Q: What does r²SCAN's bands fitted to HSE06's (with spin-orbit coupling) give for Cu2ZnSiTeSe3 (Cm)?
A: The HSE06 band gap of the underlying bands, including spin–orbit coupling is 1.30 eV.

Task: estimate the r²SCAN's bands fitted to HSE06's (with spin-orbit coupling) result for NaBiTe2 (R-3m).
Answer: HSE06 band gap of the underlying bands, including spin–orbit coupling 0.75 eV

Q: What does r²SCAN's bands fitted to HSE06's (with spin-orbit coupling) give for tetragonal Bi₂CdO₂Se₂ (P4̄m2, no. 115) (temperature: 900, bands: hse06, carriers: electrons, doping: 19)?
A: The HSE06 band gap of the underlying bands, including spin–orbit coupling is 1.41 eV.

Task: estimate the r²SCAN's bands fitted to HSE06's (with spin-orbit coupling) result for tetragonal Cu₂BeGeS₄ (I4̄, no. 82) (temperature: 600, bands: hse06, carriers: electrons, doping: 19).
Answer: HSE06 band gap of the underlying bands, including spin–orbit coupling 2.35 eV

Q: What does r²SCAN's bands fitted to HSE06's (with spin-orbit coupling) give for tetragonal Cs₂MgSnTe₄ (I4̄2m, no. 121)?
A: The HSE06 band gap of the underlying bands, including spin–orbit coupling is 1.64 eV.

Q: What does r²SCAN's bands fitted to HSE06's (with spin-orbit coupling) give for wurtzite zinc(II) sulfide?
A: The HSE06 band gap of the underlying bands, including spin–orbit coupling is 3.47 eV.

Q: What does r²SCAN's bands fitted to HSE06's (with spin-orbit coupling) give for ScAlCO (P63mc)?
A: The HSE06 band gap of the underlying bands, including spin–orbit coupling is 2.17 eV.

Q: What does r²SCAN's bands fitted to HSE06's (with spin-orbit coupling) give for orthorhombic KNaTe (Pnma, no. 62)?
A: The HSE06 band gap of the underlying bands, including spin–orbit coupling is 2.59 eV.

Q: What does r²SCAN's bands fitted to HSE06's (with spin-orbit coupling) give for rhombohedral MgCN₂ (magnesium carbodiimide) (R3̄m, no. 166) (temperature: 900, bands: hse06, carriers: holes, doping: 19)?
A: The HSE06 band gap of the underlying bands, including spin–orbit coupling is 5.08 eV.

Q: What does r²SCAN's bands fitted to HSE06's (with spin-orbit coupling) give for BiZn2VO6 (P-1)?
A: The HSE06 band gap of the underlying bands, including spin–orbit coupling is 3.98 eV.

Q: What does r²SCAN's bands fitted to HSE06's (with spin-orbit coupling) give for orthorhombic BiInTe (Pnma, no. 62)?
A: The HSE06 band gap of the underlying bands, including spin–orbit coupling is 0.37 eV.

Task: estimate the r²SCAN's bands fitted to HSE06's (with spin-orbit coupling) result for GaAlSb2 (R3m).
Answer: HSE06 band gap of the underlying bands, including spin–orbit coupling 0.98 eV

Q: What does r²SCAN's bands fitted to HSE06's (with spin-orbit coupling) give for tetragonal AgMg₂AlTe₄ (I4̄2m, no. 121)?
A: The HSE06 band gap of the underlying bands, including spin–orbit coupling is 2.47 eV.

Q: What does r²SCAN's bands fitted to HSE06's (with spin-orbit coupling) give for trigonal InSiS₃ (P3̄1m, no. 162)?
A: The HSE06 band gap of the underlying bands, including spin–orbit coupling is 2.23 eV.

Task: estimate the r²SCAN's bands fitted to HSE06's (with spin-orbit coupling) result for orthorhombic BaY₂Te₄ (Pnma, no. 62).
Answer: HSE06 band gap of the underlying bands, including spin–orbit coupling 1.17 eV

Q: What does r²SCAN's bands fitted to HSE06's (with spin-orbit coupling) give for monoclinic SrGa₄Se₇ (Pc, no. 7) (temperature: 900, bands: hse06, carriers: holes, doping: 19)?
A: The HSE06 band gap of the underlying bands, including spin–orbit coupling is 2.55 eV.

Q: What does r²SCAN's bands fitted to HSE06's (with spin-orbit coupling) give for monoclinic ordered AgInTe₀.₅S₁.₅ (C2, no. 5)?
A: The HSE06 band gap of the underlying bands, including spin–orbit coupling is 1.29 eV.

Q: What does r²SCAN's bands fitted to HSE06's (with spin-orbit coupling) give for tetragonal CuZn₂GaTe₄ (I4̄2m, no. 121)?
A: The HSE06 band gap of the underlying bands, including spin–orbit coupling is 1.45 eV.

Q: What does r²SCAN's bands fitted to HSE06's (with spin-orbit coupling) give for tetragonal Bi₂OS₂ (P4/nmm, no. 129)?
A: The HSE06 band gap of the underlying bands, including spin–orbit coupling is 0.58 eV.

Q: What does r²SCAN's bands fitted to HSE06's (with spin-orbit coupling) give for monoclinic In₂Te₂Se (Cc, no. 9) (temperature: 600, bands: hse06, carriers: electrons, doping: 19)?
A: The HSE06 band gap of the underlying bands, including spin–orbit coupling is 1.49 eV.

Q: What does r²SCAN's bands fitted to HSE06's (with spin-orbit coupling) give for orthorhombic LaInO3 (Pnma)?
A: The HSE06 band gap of the underlying bands, including spin–orbit coupling is 4.31 eV.

Task: estimate the r²SCAN's bands fitted to HSE06's (with spin-orbit coupling) result for rhombohedral Ba₄TiO₆ (R3̄c, no. 167).
Answer: HSE06 band gap of the underlying bands, including spin–orbit coupling 4.14 eV

Task: estimate the r²SCAN's bands fitted to HSE06's (with spin-orbit coupling) result for cubic Sc₄C₃ (I4̄3d, no. 220) (temperature: 300, bands: hse06, carriers: electrons, doping: 19).
Answer: HSE06 band gap of the underlying bands, including spin–orbit coupling 0.97 eV

Q: What does r²SCAN's bands fitted to HSE06's (with spin-orbit coupling) give for trigonal YCu₂ScTe₄ (P3m1, no. 156) (temperature: 300, bands: hse06, carriers: holes, doping: 19)?
A: The HSE06 band gap of the underlying bands, including spin–orbit coupling is 0.69 eV.